Computed values

When NEt3 adsorbed on Co(0001), with a full layer of H in fcc hollows (coverage 1.19 per nm², intact) is calculated with r2SCAN+rVV10, the shortest nonbonded H···Co distance between adsorbate H and surface Co is 2.88 Å and the largest change in C-H bond length on adsorption is -0.012 Å.